formula	space group	system	method	harmonic isotopic shift Δν relative to ¹²C on ¹³C labeling of the defect's C atom [1/cm]
cubic BAs	F-43m	C on As's site next to interstitial H, charge 0, C3v symmetry, local vibrational mode: the 2nd highest of 9, shared by the defect's H and C, 2-fold degenerate	r²SCAN	-8.0